## TiNbMnRu (space group P4mm), Re substituting for Mn, 1 in 8
r²SCAN results
substitution energy: -0.59 eV

## Ag6TaNbTe8 (space group P-4m2), Pb substituting for Ag (site 1 of 3), 1 in 12
GGA-PBEsol results
remark: doubtful
largest spin moment on one atom: 0.088 μB

## Mg3TaPd4 (space group P4/mmm), Hf substituting for Ta, 1 in 4
GGA-PBEsol results
substitution energy: -0.68 eV

## BaZn (space group P63/mmc)
r2SCAN+SOC results
remark: doubtful: it includes the strain energy of another functional's geometry
formation energy: -0.20 eV per atom

## Hf6O (space group R-3, No. 148), neutral H at an interstitial site (H_i), 28-atom supercell
HSE results
density of states within about 0.4 eV of the Fermi level: 0.384 states/eV per atom

## Ir2Ni5Ga (space group Fmmm, No. 69), Ge atom occupying a Ga lattice site (Ge_Ga), 1 out of 4
r²SCAN results
density of states within about 0.4 eV of the Fermi level: 1.269 states/eV per atom

## Li4IrO5 (space group I4/m, No. 87), (110) face, slab thickness = 9.4 Å
r2SCAN-L results
density of states within about 0.2 eV of the Fermi level: 0.580 states/eV per atom

## Mg2Co3Ga (space group P63/mmc, No. 194)
GGA-PBEsol results
transverse speed of sound in a polycrystal: 3.203 km/s
elastic Debye temperature: 447.6 K

## Ag8Ge (space group I4/mmm, No. 139)
r2SCAN+SOC results
density of states within about 0.2 eV of the Fermi level: 0.242 states/eV per atom

## Ga4AlN2As3 (space group R3m, No. 160), (11-20) face, slab thickness = 7.3 Å
PET-OMAD-S (machine-learned potential) results
surface energy: 0.20 J/m²

## ScZr4N5 (space group I4/m, No. 87), (110) face, slab thickness = 5.1 Å
DFT-LDA results
remark: doubtful: it includes the strain energy of another functional's geometry
surface energy: 2.63 J/m²

## MnFe5Co6 (space group Immm), neutral Fe vacancy (site 2 of 3), 24-atom cell
HSEsol results
density of states within about 0.4 eV of the Fermi level: 0.233 states/eV per atom
spin polarisation near the Fermi level: 0.85 %
net spin moment of the cell: 55.95 μB
largest spin moment on one atom: 3.679 μB